Computed values

* wurtzite GaN, boron-for-nitrogen substitution, defect charge +4, off-center B resembling an interstitial next to a vacancy, scattering by free carriers excluded, 1e20 defects per cm³: r²SCAN + T-matrix and Boltzmann transport (remark: this method missed its lab check on dopants that give free carriers; the defect's scattering is probably a little low; rough, as a distortion around the defect is nearly unstable) average rate of phonon scattering by defects at 1 THz 0.84 ns⁻¹, average rate of phonon scattering by defects at 1.5 THz 8.2 ns⁻¹, average rate of phonon scattering by defects at 2 THz 160 ns⁻¹, average rate of phonon scattering by defects at 3 THz 200 ns⁻¹, average rate of phonon scattering by defects at 4 THz 140 ns⁻¹, average rate of phonon scattering by defects at 6 THz 180 ns⁻¹
* amorphous InGaZnO4, O atom (bonded to 3 In at 2.04 to 2.10 Å), quenched structure 4, no defects: LAK on r²SCAN geometries (remark: such values missed their lab check; a learned potential made the glass) nuclear quadrupole coupling constant C_Q of ¹⁷O 4.51 MHz
* polar dissociation of gaseous InCl2(NiPr2) under electron impact (negative ion: InCl2⁻, positive ion: rearranged NiPr2⁺): B2GP-PLYP-D3(BJ)//ωB97X-D3(BJ) (remark: not checked against measurements) thermodynamic threshold (T = 0 K) 4.22 eV
* the reaction MoO(N(CH3)2)* → MoO* + N(CH3)2* on Mo(110): rev-vdW-DF2 (remark: this method missed its lab check; no saddle, as the path falls straight to the products) top of the proposed energy profile, referenced to the adsorbed reactant 0.53 eV
* amorphous Si3N4, surface groups: 4.3 NH2/nm² + 4.3 NH/nm², reaction [C2H3O2]* + Mo(cht)(CO)3 → [C2H3O2]Mo(cht)(CO)2* + CO (Mo(cht)(CO)3 = tricarbonyl(cycloheptatriene)molybdenum) at a full inhibitor layer of acetic acid (bound by AcOH + NH2* → C2H3O2* + NH3; 4.3 per nm²), less one molecule per cell,, simulation cell cross-section 1.16 nm²: optB88-vdW//r²SCAN+rVV10 (remark: not checked against measurements; an unconfirmed saddle; its edge-sharing tetrahedra may be unusually reactive; one patch of a glass that a learned potential made; the slab has a lower form) transition-state energy referenced to the reactants at infinite separation 0.53 eV, ΔE‡ (from the adsorbed state) 1.59 eV
* amorphous In-Ga-Zn oxide (In:Ga:Zn = 10:1:1), In atom (bonded to 6 O; 3.63 Å from the defect) at interstitial H (charge +1; as a hydroxyl; nearest metals In at 2.5 Å, In at 2.6 Å, Zn at 2.8 Å, In at 3.1 Å and Ga at 3.3 Å): DFT-r2SCAN (remark: not checked against measurements; a learned potential made the glass; without the cell's charged background, about 0.2 eV higher per unit of positive charge; with the core hole its sign may differ) In 1s BE shift (initial state only) vs. mean In BE of the defect-free film -0.11 eV, defect-induced initial-state shift in the In 1s binding energy of the same atom 0.07 eV
* elementary step CH2CNC* + * → CH2C* + CN* on Rh(111): rev-vdW-DF2 (remark: not checked against measurements) reaction energy with each species adsorbed separately -0.42 eV
* the intermediate in the aqueous cleavage of the Si-N bond of Si(OSiH3)3-NHSiH3 (a cluster model of silicon oxynitride) by H3PO4, 3 further explicit waters, etchant at 1 mol/L, associative path; at this point: adduct: B3LYP-D4/C-PCM distance between the central Si and the leaving N 2.012 Å
* gas-phase reaction Si(OiPr)4 + NH3 → Si(NH2)(OiPr)3 + iPrOH: PBE0-D3(BJ) (remark: not checked against measurements) reaction enthalpy at 298 K 52.0 kJ/mol, reaction entropy at a temperature of 298 K and a pressure of 1 bar 52 J/(mol K)
* H + Pd system (two neutral atoms in free space), lowest-energy state found, classical scattering from the repulsive branch, as a function of c.m. collision energy: scalar-relativistic CCSD(T) (remark: not checked against measurements) momentum transfer cross-section σ_mt at a collision energy of 100 eV 1.02 Å², momentum transfer cross-section σ_mt at a collision energy of 300 eV 0.510 Å², momentum transfer cross-section σ_mt at a collision energy of 1000 eV 0.184 Å², momentum transfer cross-section σ_mt at a collision energy of 3000 eV 0.0588 Å²
* Ni_int inside the layer in free-standing InSe monolayer: rev-vdW-DF2 (remark: not checked against measurements) binding energy of the free neutral atom to the sheet (positive if bound) 3.92 eV
* gaseous SnCl3(NMe2), name: trichloro(dimethylamido)tin: binary-encounter-Bethe (BEB) theory on Hartree-Fock orbitals with an ωB97M-V threshold (remark: not checked against measurements) electron-impact ionisation rate coefficient for Maxwellian electrons at kT = 2 eV 3.5e-16 m³/s, electron-impact ionisation rate coefficient for Maxwellian electrons at kT = 3 eV 3.1e-15 m³/s, electron-impact ionisation rate coefficient for Maxwellian electrons at kT = 5 eV 2.3e-14 m³/s, electron-impact ionisation rate coefficient for Maxwellian electrons at kT = 10 eV 1.3e-13 m³/s
* clean Si0.25Ge0.75(001)-2×1, band of the umbrella of GeH3 bonded to Si (one mode per cell) at the reacting site after the step GeH4(g) → GeH3* + H* (at the two atoms of one dimer (bare Si and bare Si)), supercell cross-section 2.5 nm²: rev-vdW-DF2 (remark: not checked against measurements; the product may have lower forms) infrared intensity I_⊥ (per cell, field perpendicular to the surface plane) 86 km/mol
* monoclinic HfO2 (P21/c), N on O's site next to Ti on Hf's site, charge +3, at a 3-fold site of O, C1 symmetry: HSE06 at r²SCAN's lattice (remark: the structure may be metastable in r2SCAN) mean N–O distance (defect N to 2 O neighbours) 1.421 Å
* gas-phase reaction MoCl5(hmds) → MoCl5 + hmds, hmds: bis(trimethylsilyl)amido: PBE0-D3(BJ) reactant Mo-N distance to the leaving group 1.861 Å, cumulative Wiberg-Mayer bond order of the leaving ligand to the remaining fragment 1.38, relaxed force constant of the bond that breaks 375 N/m, net Bader charge on the leaving group in the reactant 0.01 e, electronic dissociation energy to unrelaxed fragments 380 kJ/mol
* reaction CoFCl(g) + e⁻ → CoF⁺(g) + Cl⁻(g) + e⁻: ωB97M-V//ωB97X-D3(BJ) (remark: not checked against measurements) thermodynamic threshold (T = 0 K) 9.38 eV
* amorphous oxide of In and Zn in the atomic ratio 1:5, O atom (bonded to 1 In and 2 Zn at 1.92 to 2.12 Å), quenched structure 1, no defects: HSE06 on r²SCAN geometries (remark: such values missed their lab check; a learned potential made the glass) nuclear quadrupole coupling constant C_Q of ¹⁷O 3.64 MHz
* gas-phase reaction MoO2Cl2(AsH3) → MoO2Cl2 + AsH3: PBE0-D3(BJ) reactant Mo-As distance to the leaving group 3.167 Å, cumulative Wiberg-Mayer bond order of the leaving ligand to the remaining fragment 0.16, relaxed force constant of the bond that breaks 7 N/m, net Bader charge on the leaving group in the reactant 0.08 e, electronic dissociation energy to unrelaxed fragments 33 kJ/mol
* gas-phase dissociation c-Si5H10⁻ → H9Si5⁻ (SMILES [SiH]1[SiH2][SiH2][SiH2][SiH2]1) + H, parent molecule: cyclopentasilane: ωB97M-V//ωB97X-D3(BJ) (remark: not checked against measurements) dissociation energy (T = 0 K) 1.46 eV
* H at the coincidence interface of Al(111) with Al2-terminated α-Al2O3(0001), one solute atom per 0.83 nm², with Al2O3 strained 2.8% and 2.8% to fit a 3:1 surface-cell match at 30° rotation: DFT-PBEsol (remark: not checked against measurements; an idealized interface, with no sites tried inside the Al2O3; the interface's composition is only metastable) segregation energy at the most stable site, relative to an interstitial site in bulk Al (negative = favorable segregation) -0.56 eV
* Σ3 (111)[1-10] symmetric tilt CSL boundary in CsCl-type RhAl with Al substituted by P, most stable solute configuration, Γ = 1/0.61 atoms/nm²: DFT-r2SCAN nearest Rh neighbour distance from the P solute 2.37 Å, nearest Al neighbour distance from the P solute 2.38 Å, volume of the Voronoi polyhedron around the P solute 12.9 Å^3
* O vacancy in amorphous Ga–Zn–O with a cation ratio Ga:Zn of 1:2, realization no. 7 of the 156-atom cell: DD-PBE0 + transition-state theory with r²SCAN prefactors (remark: a learned potential made the glass; not checked against measurements; the highest saddle's energy is only estimated; corrected for the glass's own relaxation) activation energy of the defect's diffusivity at charge +2, 100 to 400 °C 1.55 eV, log₁₀(D₀ / cm² s⁻¹) for charge state +2, 100–400 °C -0.3
* one Ir atom on free-standing monolayer 1H-WS2 with one S vacancy in the upper face, where it lands from above, in a periodic sheet of 80 atoms: r²SCAN+rVV10 HOMO energy relative to the vacuum level on the atom's side -5.48 eV, LUMO level, with the atom-side vacuum level as zero -4.95 eV
* gaseous Mo(CO)(NH3)⁻, quartet, anion of: ammine(carbonyl)molybdenum: ωB97X-D3(BJ) interatomic distance d(Mo-C) 1.960 Å, interatomic distance d(Mo-N) 2.292 Å, angle between the Mo–C and Mo–N bonds 180 °
* rutile TiO2 (P42/mnm), Fe on Ti's site, charge +2, spin 2, about Cs symmetry, nucleus: O with 3 Ti at 1.91 to 2.01 Å, 4.09 Å from the atom with the most spin, mean of 2 alike: PBEsol on HSE06 geometries a_iso(¹⁷O) -0.66 MHz, b(¹⁷O) in A∥ = a + 2b -1.21 MHz, net unpaired spin inside the atomic Voronoi polyhedron 0.029 electrons
* B1 MgO, sodium–boron complex (Na_Mg–B_Mg), charge 0, Cs symmetry, atom: the defect's B, with 3 O, 1 Na and 2 Mg as neighbours: DFT-r2SCAN on-site force constant along the stiffest axis (all other atoms fixed) 44.4 eV/Å², second-largest eigenvalue of the single-atom Hessian (all other atoms frozen) 37.1 eV/Å², on-site IFC (softest axis, other atoms fixed) 17.2 eV/Å²
* amorphous In-Ga-Zn-O (In:Ga:Zn = 1:1:2), O atom (bonded to 1 In and 3 Zn; 3.55 Å from the defect) at interstitial H (charge +1; as a hydroxyl; nearest metals Zn at 2.4 Å, Zn at 2.6 Å, Zn at 2.9 Å, In at 2.9 Å and In at 3.4 Å): DFT-r2SCAN (remark: not checked against measurements; a learned potential made the glass; without the cell's charged background, about 0.2 eV higher per unit of positive charge; with the core hole its sign may differ) O 1s BE shift (initial state only) vs. mean O BE of the defect-free film -0.06 eV, defect-induced initial-state shift in the O 1s binding energy of the same atom 0.06 eV
* Si-I, substitutional aluminum impurity: DFT-r2SCAN (remark: may be far off, from a poor partition) aluminum Bader net charge at a total defect charge of 0 1.96 e, aluminum Bader net charge at a total defect charge of -1 2.00 e
* one Pb atom on free-standing pristine monolayer GaS: r²SCAN+rVV10 (remark: this method missed its lab check) E_b at the lowest-energy site, relative to the free atom (positive = bound) 0.76 eV, saddle-point energy for permeation relative to the free atom 2.21 eV, relative energy of the deepest site (zero: Pb atom in its bulk) 2.34 eV, energy change on moving one Pb atom from the bulk to the transition state for crossing the sheet 5.32 eV
* amorphous oxide of Ga and Zn in the atomic ratio 1:5, O atom (bonded to 4 Zn; 2.47 Å from the defect) at interstitial H (charge +1; as a hydroxyl; nearest metals Zn at 2.3 Å, Zn at 2.4 Å, Zn at 2.5 Å, Zn at 2.7 Å and Zn at 2.7 Å): DFT-r2SCAN (remark: such values missed their lab check; a learned potential made the glass; includes a lasting rearrangement of the glass) nuclear quadrupole coupling constant C_Q of ¹⁷O -2.04 MHz, electric-field-gradient (EFG) asymmetry η 0.86
* one Sn dopant at a first-layer Ru lattice site of the Ru(10-10) slab: rev-vdW-DF2 (remark: this method missed its lab check on pure metals) impurity formation energy E_form for Sn in place of Ru, relative to the elemental solids α-Sn and Ru -1.85 eV, segregation energy relative to the equivalent site 4.6 Å below the surface (negative if this site is favored) -2.69 eV
* cleavage of free CH2FCF2⁺ into CF2 and CH2F with the charge remaining on CF2, parent molecule: 1,1,2-trifluoroethyl radical: ωB97M-V//ωB97X-D3(BJ) (remark: not checked against measurements) dissociation energy (T = 0 K) 5.54 eV